According to PBEsol, MnCoTiSi2 (I-4m2, no. 119) has a DOS within ~0.2 eV of EF of 0.969 states/eV per atom, a spin polarization around the Fermi energy of -45.08 %, a largest local spin magnetic moment μ_spin of 1.866 Bohr magnetons, a magnetocrystalline anisotropy energy E_MCA (positive favors an easy axis) of 0.024 meV per atom, a magnetocrystalline anisotropy energy density (positive for an easy axis) of 0.302 MJ/m³ and an orbital moment of the most magnetic element of 0.023 Bohr magnetons.
According to HSEsol, Co2NiSn (P4/mmm, no. 123) has a DOS within ~0.2 eV of EF of 0.309 states/eV per atom, a spin polarization around the Fermi energy of 0.68 % and a largest local spin magnetic moment μ_spin of 1.903 Bohr magnetons.
According to HSE06, Hf5C4P (Immm) has a DOS within ~0.2 eV of EF of 0.123 states/eV per atom.
According to r2SCAN, Ta3Pd (Cmmm) (at 8 GPa) has a DOS within ~0.2 eV of EF of 0.894 states/eV per atom, a Fermi velocity averaged over the Fermi surface of 4.256 10⁵ m/s, a shear modulus (VRH average) of 67.95 GPa, an E_Hill of 186.3 GPa, a νH of 0.371 and a speed of sound (longitudinal, polycrystalline) of 4.498 km s⁻¹.
At the PBEsol level, Co5Ni3Cu2 (Amm2, no. 38) shows a DOS within ~0.2 eV of EF of 1.065 states/eV per atom, a spin polarization around the Fermi energy of -69.69 % and a largest local spin magnetic moment μ_spin of 1.719 Bohr magnetons.
According to rMS-RPBEl, NbIr2Al3 (P4/mmm, no. 123) has a DOS within ~0.2 eV of EF of 0.227 states/eV per atom.
According to MS2, Cu5Ge (R32, no. 155) (+1.5% uniaxial strain along [11-20]) has a DOS within ~0.2 eV of EF of 0.281 states/eV per atom.
At the r2SCAN level, Ta2NbRu3 (P4/mmm, no. 123) shows a DOS within ~0.2 eV of EF of 0.628 states/eV per atom.
At the WC level, Hf3NiN (Cmcm, no. 63) shows a DOS within ~0.2 eV of EF of 0.447 states/eV per atom.
According to LDA, L12 Fe3Ga (+1.5% uniaxial strain along [111]) has a DOS within ~0.2 eV of EF of 0.741 states/eV per atom, a Fermi velocity averaged over the Fermi surface of 2.577 10⁵ m/s, a spin polarization around the Fermi energy of 6.64 %, a largest local spin magnetic moment μ_spin of 2.199 Bohr magnetons, a strain energy per atom of 2.577 meV per atom and a tension-positive uniaxial stress of 4.975 GPa. Experiment gives unstrained Fe3Ga (Fm-3m) an ordered moment of 1.5 μB (for Fe, 298 K, site A).
At the SCAN level, TaZn7 (Fm-3m, no. 225) (+3% uniaxial strain along [111], other dimensions held) shows a DOS within ~0.2 eV of EF of 0.255 states/eV per atom.
According to AM05, ordered Ta0.5Nb0.5N (P-3m1, no. 164) (+1.5% biaxial strain in the (11-20) plane) has a DOS within ~0.2 eV of EF of 0.240 states/eV per atom, a strain energy per atom of 9.452 meV per atom and a half-trace of the in-plane stress tensor (compression negative) of 9.870 GPa.
At the LDA level, Fe2Ni (P-3m1, no. 164) (-3% biaxial strain in the (11-20) plane) shows a DOS within ~0.2 eV of EF of 1.476 states/eV per atom, a Fermi velocity averaged over the Fermi surface of 2.453 10⁵ m/s, a spin polarization around the Fermi energy of -26.07 % and a largest local spin magnetic moment μ_spin of 2.150 Bohr magnetons.
At the TM level, A15-type V3Ge shows a DOS within ~0.2 eV of EF of 1.495 states/eV per atom.
At the HSE06 level, AuPt2CoGe2 (P-6m2) shows a DOS within ~0.2 eV of EF of 0.446 states/eV per atom.
According to LDA, CrTe5 (Cmmm) has a DOS within ~0.2 eV of EF of 0.375 states/eV per atom, a spin polarization around the Fermi energy of 13.23 % and a largest local spin magnetic moment μ_spin of 3.640 Bohr magnetons.